{"formula": "Sn6Ge2SSe5Te2", "sg": "#6", "xc": "r²SCAN", "remark": "doubtful", "average electron effective mass [mₑ]": 0.37}
{"formula": "FeNbO2S2", "sg": "#6", "case": "8 GPa", "xc": "GGA-PBEsol", "lattice parameter a [Å]": 5.004, "b-axis length [Å]": 3.114, "c [Å]": 4.973, "D_calc [g/cm³]": 5.248, "mean distance to the closest neighbouring atom [Å]": 1.967, "mean distance d_avg of the 6 nearest atoms from the Fe site [Å]": 2.069}
{"formula": "Si2GeSn", "sg": "#156", "xc": "GGA-PBEsol", "lattice parameter a [Å]": 4.061, "c [Å]": 6.723, "D_calc [g/cm³]": 4.281, "mean distance to the closest neighbouring atom [Å]": 2.429, "minimum first-shell distance around Ge [Å]": 2.462, "maximum first-shell Ge–neighbour separation r_max [Å]": 2.645}
{"formula": "LiGaMo2O8", "sg": "P-1", "case": "-2.4% biaxial strain in the (010) plane", "xc": "GGA-PBEsol", "remark": "without LO-TO splitting", "top zone-centre optical mode [cm^-1]": 980}
{"formula": "ThNi5", "sg": "#191", "xc": "PET-OMat-S (machine-learned potential)", "GH [GPa]": 68.47, "modulus of elasticity (Hill average) [GPa]": 179.7, "elastic modulus C11 [GPa]": 245.9, "elastic modulus C12 [GPa]": 126.4, "elastic modulus C13 [GPa]": 103.7, "elastic modulus C33 [GPa]": 274.7}
{"formula": "PbMgS2", "sg": "P3m1", "xc": "GGA-PBEsol", "average electron effective mass [mₑ]": 0.38}
{"formula": "Sc2Al3B3N8", "sg": "#6", "xc": "HSE", "computed electronic band gap [eV]": 3.46}
{"formula": "Sn5Ge", "sg": "#8", "case": "+3.6% isotropic strain within the (010) plane", "xc": "GGA-PBE", "volume per atom [Å³ per atom]": 36.4}
{"formula": "CdCl2-type cobalt(II) chloride", "case": "+1.6% strain applied along the [11-20] axis", "xc": "rVV10", "magnetization M [μB per atom]": 1.00}
{"formula": "Heusler TiRu2Al", "sg": "#225", "xc": "GGA-PBE", "volume per atom [Å³ per atom]": 14.1}
{"formula": "24R-zinc sulphide", "sg": "#160", "case": "+3% isotropic strain within the (11-20) plane", "xc": "GGA-PBE", "c [Å]": 77.78, "D_calc [g/cm³]": 3.856, "mean distance to the closest neighbouring atom [Å]": 2.377, "minimum first-shell distance around S [Å]": 2.376, "maximum first-shell S–neighbour separation r_max [Å]": 2.411, "strain along the (11-20) plane normal [%]": -2.044, "experiment": "unstrained ZnS (21R, R3m): a = 3.82, c = 65.52 Å; unstrained ZnS (hexagonal, P63mc): density 4.09 g/cm³"}
{"formula": "ScGa2Y3N6", "sg": "Cm", "xc": "PET-MAD-S 1.6 (machine-learned potential)", "bulk modulus [GPa]": 133}